Computed values

ordered Ge<sub>0.625</sub>Sn<sub>0.375</sub> in P3m1, -2% equibiaxial strain in (11-20) by PBE → strain normal to the (11-20) plane 1.241 %